Computed values

WMoSi4 in P2; DFT (PBEsol); E_f -0.5 eV per atom
tetragonal SrMnBi2 in P4/nmm, no. 129; DFT (PBEsol); E_f -0.3 eV per atom